DFT results

| Crystal | Case | Theory | Remark | Result |
|---|---|---|---|---|
| reaction MoCl<sub>4</sub>* → MoCl<sub>3</sub>* + Cl* on Si-terminated Mo<sub>3</sub>Si(110) precovered with 3.7 N(CH<sub>3</sub>)<sub>2</sub> per nm² | slab cell with a surface area of 1.35 nm² | rev-vdW-DF2 | this method missed its lab check on clean surfaces' barriers; the layer rearranges into a higher form than its reference, and a lower one may exist; the search may have missed a lower arrangement of the layer | reaction barrier measured from the adsorbed reactant 0.54 eV; E<sub>TS</sub> − E(gas-phase reactant) -2.23 eV; transition-state destabilization relative to the clean surface, both energies referenced to the gas (positive = less stable) 0.93 eV |
| w-AlN | substitutional Li impurity at the Al site adjacent to a substitutional Si impurity at the Al site, lowest formation energy configuration for each q | hybrid DFT (HSE06) | the spin is unsure; not checked against measurements | algebraically smallest eigenvalue of P<sub>ij</sub>, the elastic dipole tensor, in the +1 charge state with E<sub>F</sub> at the valence-band edge (positive if the crystal expands) -2.9 eV; intermediate principal component of the defect elastic dipole in charge state +1, Fermi energy at the valence-band maximum, positive for a defect that expands the host 0.7 eV; P<sub>1</sub> in the +1 charge state for E<sub>F</sub> = E<sub>v</sub> (elastic dipole principal values ordered P<sub>1</sub> ≥ P<sub>2</sub> ≥ P<sub>3</sub>, positive for dilatation of the crystal) 5.1 eV |
| c-Si | substitutional Ag dopant adjacent to an interstitial H atom, lowest formation energy configuration for each q | DFT (r2SCAN) | - | V<sub>rel</sub> (q = +1, E<sub>F</sub> = VBM) 9.2 Å³; relaxation volume at charge +1, Fermi level at the bottom of the conduction band 6.4 Å³; lower bound over defect orientations of the formation energy change per unit tensile biaxial strain in the (001) plane, charge +1, Fermi level at VBM -193 meV/%; maximum dE_f/dε over defect orientations for biaxial tensile strain in the (001) plane, q = +1, E<sub>F</sub> at the VBM -9 meV/%; strain derivative of the defect formation energy for uniaxial stress along [110] (tensile strain positive), charge state +1, E<sub>F</sub> at the VBM, minimum over defect orientations -134 meV/%; maximum strain derivative of the defect formation energy over orientations, uniaxial tension along [110], charge state +1, Fermi level at the VBM 19 meV/% |
| polar o-phase (Pca21) Hf<sub>0.5</sub>Zr<sub>0.5</sub>O<sub>2</sub> (101) film with 8 layers of metal ions and vacuum on both sides | 2 H<sub>2</sub>O adsorbed for every 37 Å² of each face, alternately stacked Hf and Zr planes, polar direction parallel to c | r2SCAN on r2SCAN+rVV10 geometries | not checked against measurements; it may have no barrier to the lower form; sensitive to the arrangement of H; only metastable | ΔE<sub>vac</sub> (P+ surface minus P− surface) -2.01 eV |
| amorphous In-Ga-Zn oxide (In:Ga:Zn = 2:3:1) | H atom (of a hydroxyl; nearest O at 0.990 and 1.67 Å; its O has Ga at 1.89 Å (which has 5 O), In at 2.10 Å (6 O), Zn at 2.27 Å (5 O)) at interstitial H (charge +1; as a hydroxyl; nearest metals Ga at 2.4 Å, Ga at 2.5 Å, Ga at 2.6 Å, In at 2.8 Å and Zn at 2.8 Å) | LAK on r2SCAN geometries | such values missed their lab check, which had only other elements; a learned potential made the glass | nuclear quadrupole coupling constant C_Q of ²H 0.208 MHz; quadrupolar asymmetry 0.05 |
| non-crystalline In-Ga oxide of metal composition In:Ga = 2:1 | Ga atom (bonded to 6 O; 3.66 Å from the defect) at an O vacancy holding two H (charge 0; as two H on metals; the missing O was bonded to 2 In and 2 Ga; nearest metals Ga at 2.0 Å, Ga at 2.0 Å, In at 2.6 Å, In at 2.6 Å and Ga at 3.5 Å) | DFT (r2SCAN) | such values missed their lab check; a learned potential made the glass; the sign means little, as η is near 1 | ⁷¹Ga quadrupole coupling C_Q (eQV_zz/h) 12.4 MHz; quadrupolar asymmetry 0.98 |
| H<sub>3</sub>PO<sub>4</sub>-promoted Si–N hydrolysis of the silicon nitride model cluster Si(OH)<sub>3</sub>-NHSi(NH<sub>2</sub>)<sub>3</sub> in water | associative pathway, 3 additional explicit waters, etchant concentration 1 mol/L | LC-ωPBE-D3(BJ)/SMD//B3LYP-D4 | this method missed its lab check; the change with temperature is unreliable; ωB97M-V's Si-N barriers are far below those from measured etch rates | log10 of the reaction rate per bond in 1/s from the Eyring equation at 80 °C with 1 M etchant 3.8; log10 of the reaction rate per bond in 1/s from the Eyring equation at 160 °C with 1 M etchant 5.4 |
| 4H-SiC | substitutional vanadium impurity at the Si site adjacent to the C vacancy, C at the h site, Si at the k site, total moment 0 μB for q = -1 and 1 μB for q = -2, metastable geometry for q = -1 | DFT (r2SCAN) | may be a broken-symmetry spin state; such values missed their lab check | ΔE<sub>rel</sub> at q = -1, initial geometry q = -2 0.36 eV; Huang–Rhys factor for lattice relaxation after the charge-state change -2 → -1, evaluated in charge state -1 7.1; effective phonon energy at charge -1, -1/-2 configuration coordinate 42 meV; ΔE<sub>rel</sub> at q = -2, initial geometry q = -1 0.36 eV; Huang–Rhys factor for lattice relaxation after the charge-state change -1 → -2, evaluated in charge state -2 6.9; effective phonon energy at charge -2, -1/-2 configuration coordinate 44 meV |